Simulation summary

Cd replacing Ga in ordered LaGa0.5Al2.5 (space group Amm2) (1 out of 4) was studied in LDA (remark: doubtful: it includes the strain energy of another functional's geometry), where its substitutional energy equals 0.74 eV.
Within PBEsol, O substituting for N (next to 2 Hf and 4 Ti) in HfTi7C2N2 (space group Pmm2) (1 in 6) is found to have a substitutional energy of -1.50 eV.
Zr replacing Sc in Cs2ScCl5 (space group P4/mmm) (1 out of 4) was studied in TM (remark: doubtful: it includes the strain energy of another functional's geometry), where its substitutional energy equals 2.03 eV.
Within r2SCAN, Ge replacing Ga in Hf2GaC (space group R3m) (1 out of 7) (remark: doubtful) is found to have a substitutional energy of -0.26 eV.
Ir replacing Ge in half-Heusler TiPtGe (1 out of 8) was studied in vdW-DF-C09 (remark: doubtful: it includes the strain energy of another functional's geometry), where its substitutional energy equals 3.49 eV.
Lu replacing La (next to 10 Mg and 3 Pd) in Mg4La2PtPd (space group Amm2) (1 out of 6) was studied in HSE06, where its substitutional energy equals 0.27 eV.
Pb replacing Al (site 1 of 2) in Al4Zr2C5 (space group C2/m) (1 out of 12) was studied in PET-OMat-S (machine-learned potential), where its substitutional energy equals 3.92 eV.
Y replacing Ta in Heusler TaCo2Al (1 out of 8) was studied in PET-OMat-S (machine-learned potential), where its substitutional energy equals 0.27 eV.